Simulation summary

Crystal  System  Functional  Force pulling the Mo back (at 14.6 fs) [eV/Å]  Force pulling the Mo back (at 27.32 fs) [eV/Å]  Force pulling the Mo back (at 44.01 fs) [eV/Å]  Force pulling the Mo back (at 62.56 fs) [eV/Å]  Force pulling the Mo back (at 80.07 fs) [eV/Å]  Force pulling the Mo back (at 104.26 fs) [eV/Å]
initially bare Mo(110), then modified (added S: 4.8 per nm²)  recoil ejection of Mo from the surface, kick along the outward normal to the Mo atom, which has 10 Mo-Mo and 1 Mo-S bonds to the surface and lies 1.83 Å below the highest atom, 0.84 nm² cell at 0 K, one trajectory after a recoil of 7.765 eV  r2SCAN molecular dynamics  2.94  1.99  1.97  1.82  1.57  1.40